r²SCAN+rVV10 run on HgSrBaGe (space group F-43m), cell parameters taken from BaSrHgSn finished: computed band gap = 0.17 eV
HSE06 run on BiSr2TlO5 (space group Immm) finished: volume per atom = 17.2 Å³/atom